Simulation summary

According to an optimally tuned hybrid (PBE-based), AgCdGaTe3 in C2221 has a tuned share of exact exchange at short range of 30.8 % and a spread of the Wannier function that it's tuned on of 3.17 Å².
At the an optimally tuned hybrid (PBE-based) level, Ca3Ga2N4 in C2/c shows a tuned share of exact exchange at short range of 18.2 % and a spread of the Wannier function that it's tuned on of 1.80 Å².
According to an optimally tuned hybrid (PBE-based), Ba3Si2As4 in C2/c has a tuned share of exact exchange at short range of 27.7 % and a spread of the Wannier function that it's tuned on of 3.89 Å².
At the an optimally tuned hybrid (PBE-based) level, chalcopyrite AgGaSe2 in I-42d shows a tuned share of exact exchange at short range of 30.9 % and a spread of the Wannier function that it's tuned on of 2.47 Å².
According to an optimally tuned hybrid (PBE-based), wurtz-stannite Cu2CdSiS4 has a tuned share of exact exchange at short range of 26.2 % and a spread of the Wannier function that it's tuned on of 3.53 Å².
At the an optimally tuned hybrid (PBE-based) level, defect chalcopyrite CdGa2Te4 in I-4 shows a tuned share of exact exchange at short range of 29.7 % and a spread of the Wannier function that it's tuned on of 3.80 Å².
At the an optimally tuned hybrid (PBE-based) level, zircon (ZrSiO4) shows a tuned share of exact exchange at short range of 30.7 % and a spread of the Wannier function that it's tuned on of 0.99 Å².
At the an optimally tuned hybrid (PBE-based) level, cubic ZrO2 in Fm-3m shows a tuned share of exact exchange at short range of 24.1 % and a spread of the Wannier function that it's tuned on of 1.23 Å².
According to an optimally tuned hybrid (PBE-based), orthorhombic AgInS2 has a tuned share of exact exchange at short range of 26.5 % and a spread of the Wannier function that it's tuned on of 2.15 Å².
According to an optimally tuned hybrid (PBE-based), n = 3 Ruddlesden–Popper Sr4Ti3O10 has a tuned share of exact exchange at short range of 24.4 % and a spread of the Wannier function that it's tuned on of 1.29 Å².
According to an optimally tuned hybrid (PBE-based), GeSi7 in P-43m has a tuned share of exact exchange at short range of 20.6 % and a spread of the Wannier function that it's tuned on of 2.13 Å².
At the an optimally tuned hybrid (PBE-based) level, Ba2Mg2CuP3 in P63/mmc shows a tuned share of exact exchange at short range of 19.3 % and a spread of the Wannier function that it's tuned on of 4.02 Å².